Simulation summary

Task: estimate the r2SCAN+rVV10 with HSE06 band edges result for Cmc21 K2Se3(100) on F-43m InP(110).
Answer: valence offset (film less substrate) -0.0710 eV and conduction offset (film less substrate) 0.0305 eV

Q: What does HSE06 with spin–orbit coupling give for the GaPSb (Sb content 31.25%)/HgMgS (Hg content 12.5%) interface, pseudomorphic on Ge(110)?
A: The hole barrier from the first layer into the second is 2.25 eV, the calculated first layer's gap is 1.48 eV and the calculated second layer's gap is 3.42 eV.

Task: estimate the r2SCAN meta-GGA result for iron trigallide (FeGa3) (#136).
Answer: strain at the best match to InP(001) that keeps its symmetry 4.5 %, smallest cell that fits InP(001) within 2% 157 Å², strain at the best simple match to InP(001) that keeps its symmetry 4.51 % and strain at the best simple match to InP(001) 4.5 %

Q: What does r2SCAN+rVV10 give for the BaSiS3(001) surface (#14) (remark: perhaps lowered by a distortion)?
A: The surface energy is 0.5 J/m².

Q: What does r2SCAN+rVV10 give for a film of InBi(102) (P4/nmm) on Pd(111) (Fm-3m)?
A: The work of separation is 2.39 J/m², the shortest distance across is 2.57 Å and the contact potential is -1.17 eV.

Q: What does r2SCAN+rVV10 give for P63/mmc Cd(10-11) on F-43m CdS(110)?
A: The shortest distance across is 2.64 Å and the interface dipole is -0.720 eV.

Task: estimate the r2SCAN meta-GGA result for Li on Ga2AsP(001).
Answer: interface energy -2.69 J/m²

Task: estimate the r2SCAN+rVV10 result for a film of Ga2Te5(101) (I4/m) on AgGaS2(110) (I-42d).
Answer: work of separation 0.838 J/m², shortest distance across 2.29 Å and interface dipole -0.401 eV